Computed values

When the reaction Ga-O-H* + Ti(OMe)4 → Ga-O-Ti(OMe)3* + MeOH (next cycle's ligand exchange; following O-H* + GaMe3 → O-GaMe2* + CH4 and then O-GaMe2* + H2O → O-GaMe(OH)* + CH4 and then O-GaMe(OH)* + H2O → O-Ga(OH)2* + CH4; the grafted Ga is bonded to one O and one OH of the surface) on α-cristobalite SiO₂(101) at a hydroxyl coverage of 4.9 nm⁻² (one OH per silanol Si) (cell area 1.63 nm²) is calculated with r2SCAN+rVV10 (remark: not checked against measurements; includes a rearrangement of the surface; other bonds change too; the reference surface relaxed to a lower form; the starting fragment isn't quite the equation's), the ΔE_ads of the pre-reaction complex (negative when bound) is -1.64 eV.
When the etch step (*Ge)2GeF2 + H2O(g) → (*Ge)GeF2(OH) + *GeH (H2O breaking the Ge-Ge back bond; once the site has reacted with 1 F2) on (2×1)-reconstructed Ge(100) surface with each dimer atom capped by a single F (cell area 1.28 nm²) is calculated with r2SCAN+rVV10 (remark: not checked against measurements), the ΔE_ads prior to reaction (< 0 when bound) is -0.79 eV, the ΔE (separated reactants → product) is 0.07 eV and the reaction energy from separated reactants to product at the most favorable site found is -0.02 eV.
We ran HSE06-D3(BJ)//r2SCAN+rVV10 with a ωB97M-V cluster correction on the etch step (*N)2(*NH)SiF + HF(g) → (*N)(*NH)SiF2 + *NH (HF breaking the Si-N back bond (to *N)) on β-Si₃N₄(0001) slab capped with 6.0 OH/nm² and 6.0 NH/nm² (cell area 1.50 nm²) (remark: not checked against measurements; the surface is metastable, as it has a lower form) and found that its ΔE_ads prior to reaction (< 0 when bound) is -0.54 eV.
We ran rev-vdW-DF2//r2SCAN+rVV10 on the etch step (*Si)(*SiH)2Si(NH2) + H2O(g) → (*Si)(*SiH)Si(NH2)(OH) + *SiH2 (H2O breaking the Si-Si chain bond) on (110)-oriented silicon in which every top surface atom carries one H atom (cell area 1.25 nm²) (remark: not checked against measurements) and found that its ΔE_ads prior to reaction (< 0 when bound) is -0.29 eV, its ΔE (separated reactants → product) is 0.40 eV and its reaction energy from separated reactants to product at the most favorable site found is 0.36 eV.